DFT results

According to transition-state theory on HSE06-D3(BJ)//r2SCAN+rVV10 with a CCSD(T) cluster correction, the reaction O-H* + Si2H6 → O-SiH2(SiH3)* + H2 (first ligand exchange) on OH-covered a-SiO2 with 4.1 OH sites per nm² (simulation box cross-sectional area: 1.45 nm2) (remark: r2SCAN+rVV10 missed its lab check on barriers; one patch of a glass that a learned potential made) has a log10 of the rate constant (s⁻¹) for reaction from the adsorbed state at 300 °C of -4.7 and a log10 of the rate constant (s⁻¹) for reaction from the adsorbed state at 400 °C of -2.4.
According to transition-state theory on rev-vdW-DF2//r2SCAN+rVV10, the reaction Si3H8(g) → SiH(SiH3)2* + H* (dissociative adsorption) at the two atoms of one dimer (bare Si and bare Si) on otherwise Cl-passivated Si(001)-(2 × 1) surface (simulation box cross-sectional area: 2.36 nm2) (remark: r2SCAN+rVV10 missed its lab check on barriers) has a log10 of the rate constant (s⁻¹) for reaction from the adsorbed state at 800 °C of 11.8 and a log10 of the rate constant (s⁻¹) for reaction from the adsorbed state at 1000 °C of 12.0.
According to transition-state theory on HSE06-D3(BJ)//r2SCAN+rVV10, the reaction Si2H6(g) → Si2H5* + H* (dissociative adsorption; Si2H5 goes to the Ge atom and H to the Si atom) at the two atoms of one dimer (bare Si and bare Ge) on H-terminated Si(001)-(2×1) except at the reaction site (slab model with a 2.36 nm² lateral cell) (remark: r2SCAN+rVV10 missed its lab check on barriers) has a log10 of the rate constant in s⁻¹ from the adsorbed state at 800 °C of 11.1 and a log10 of the rate constant in s⁻¹ from the adsorbed state at 1000 °C of 11.3.